Calculations on MgGeSe$_3$ in P2$_1$/m with r²SCAN+rVV10 yield a hole effective mass along the b axis of 0.31 m_e, a hole effective mass along [10$\bar{1}$] of 8.1 m_e and an effective mass of holes in a direction inclined at 29° to [101] of 11 m_e. Calculations on Sr$_3$Cu$_2$Cd$_2$Sb$_4$ in P$\bar{3}$m1 with r²SCAN+rVV10 yield a valence-band hole effective mass within the ab plane of 0.15 m_e and a hole effective mass along [001] of 0.87 m_e. Calculations on Mo2Te3S in P3m1 with r²SCAN+rVV10 yield a valence-band hole effective mass within the ab plane of 0.81 m_e. With r²SCAN+rVV10, we obtain for Na$_4$AgBr$_5$ in R$\bar{3}$m a valence-band hole effective mass within the ab plane of 2.0 m_e.